La2YAg2Al7 (space group R-3m) by r²SCAN => interband ε2 (3 eV) 17, interband ε2 (5 eV) 7.4
intermetallic Sc<sub>2</sub>HfCo<sub>3</sub> (space group P4/mmm, No. 123) by r²SCAN => interband ε2 (3 eV) 18, interband ε2 (5 eV) 12
platinum indium antimonide (Pt<sub>5</sub>InSb) (space group P4/mmm, No. 123) by r²SCAN => interband ε2 (3 eV) 11, interband ε2 (5 eV) 6.2
intermetallic YPd<sub>2</sub>Bi (space group Pmmn, No. 59) by r²SCAN => interband ε2 (3 eV) 11, interband ε2 (5 eV) 11
nickel platinum boride (NiPt<sub>3</sub>B<sub>2</sub>) (space group C2/m, No. 12) by r²SCAN => interband ε2 (0.5 eV) 54, interband ε2 (0.75 eV) 26, interband ε2 (1 eV) 23, interband ε2 (1.25 eV) 24, interband ε2 (1.5 eV) 23, interband ε2 (2 eV) 16
intermetallic Y<sub>3</sub>Ni<sub>2</sub>Sn<sub>4</sub> (space group C2/m, No. 12) by r²SCAN => interband ε2 (3 eV) 15, interband ε2 (5 eV) 9.4
yttrium iridium phosphide (YIr<sub>2</sub>P) (space group I4<sub>1</sub>/amd, No. 141) by r²SCAN => interband ε2 (0.5 eV) 33, interband ε2 (0.75 eV) 28, interband ε2 (1 eV) 21, interband ε2 (1.25 eV) 25, interband ε2 (1.5 eV) 21, interband ε2 (2 eV) 20
intermetallic PdPtAuAl (space group P4mm, No. 99) by r²SCAN => interband ε2 (3 eV) 8.4, interband ε2 (5 eV) 5.9
intermetallic ScCu<sub>6</sub>Zn<sub>6</sub> (space group Immm, No. 71) by r²SCAN => interband ε2 (0.5 eV) 167, interband ε2 (0.75 eV) 85, interband ε2 (1 eV) 51, interband ε2 (1.25 eV) 27, interband ε2 (1.5 eV) 19, interband ε2 (2 eV) 12
intermetallic LaAu<sub>6</sub>Al (space group P4/mmm, No. 123) by r²SCAN => interband ε2 (0.5 eV) 104, interband ε2 (0.75 eV) 58, interband ε2 (1 eV) 41, interband ε2 (1.25 eV) 23, interband ε2 (1.5 eV) 16, interband ε2 (2 eV) 12
chromium platinum boride (CrPtB) (space group Cmcm, No. 63) by r²SCAN => interband ε2 (3 eV) 17, interband ε2 (5 eV) 8.2
La6Mg5In (space group Cmmm) by r²SCAN => interband ε2 (0.5 eV) 31, interband ε2 (0.75 eV) 26, interband ε2 (1 eV) 35, interband ε2 (1.25 eV) 36, interband ε2 (1.5 eV) 29, interband ε2 (2 eV) 18
cobalt tantalum sulfide (Co<sub>2</sub>Ta<sub>9</sub>S<sub>6</sub>) (space group P-62m, No. 189) by r²SCAN => interband ε2 (3 eV) 13, interband ε2 (5 eV) 9.7
CaNi4Si4 (space group I4/m) by r²SCAN => interband ε2 (0.5 eV) 7.6, interband ε2 (0.75 eV) 6.1, interband ε2 (1 eV) 7.5, interband ε2 (1.25 eV) 9.6, interband ε2 (1.5 eV) 14, interband ε2 (2 eV) 22
intermetallic MgZnIn (space group P6<sub>3</sub>/mmc, No. 194) by r²SCAN => interband ε2 (3 eV) 7.0, interband ε2 (5 eV) 1.3
intermetallic ZrAuAl (space group P-62m, No. 189) by r²SCAN => interband ε2 (3 eV) 14, interband ε2 (5 eV) 11
Ta5Ga2Ge (space group I4/mcm) by r²SCAN => interband ε2 (3 eV) 15, interband ε2 (5 eV) 13
V2FePd (space group P4/mmm) by r²SCAN => interband ε2 (3 eV) 24, interband ε2 (5 eV) 10
intermetallic ScIr<sub>3</sub> (space group I4/mmm, No. 139) by r²SCAN => interband ε2 (3 eV) 18, interband ε2 (5 eV) 11
intermetallic LaAg<sub>3</sub>Au (space group P2<sub>1</sub>/m, No. 11) by r²SCAN => interband ε2 (0.5 eV) 74, interband ε2 (0.75 eV) 52, interband ε2 (1 eV) 36, interband ε2 (1.25 eV) 27, interband ε2 (1.5 eV) 21, interband ε2 (2 eV) 13
PrNi4Cd (space group F-43m) by r²SCAN => interband ε2 (0.5 eV) 59, interband ε2 (0.75 eV) 56, interband ε2 (1 eV) 56, interband ε2 (1.25 eV) 37, interband ε2 (1.5 eV) 33, interband ε2 (2 eV) 20
intermetallic HfPd<sub>6</sub>Au<sub>5</sub> (space group Cmmm, No. 65) by r²SCAN => interband ε2 (0.5 eV) 56, interband ε2 (0.75 eV) 44, interband ε2 (1 eV) 27, interband ε2 (1.25 eV) 26, interband ε2 (1.5 eV) 26, interband ε2 (2 eV) 24
Er2Al3Si2 (space group C2/m) by r²SCAN => interband ε2 (0.5 eV) 35, interband ε2 (0.75 eV) 33, interband ε2 (1 eV) 32, interband ε2 (1.25 eV) 30, interband ε2 (1.5 eV) 30, interband ε2 (2 eV) 29
lanthanum niobium silicide (LaNbSi<sub>3</sub>) (space group P6<sub>3</sub>/mmc, No. 194) by r²SCAN => interband ε2 (3 eV) 23, interband ε2 (5 eV) 13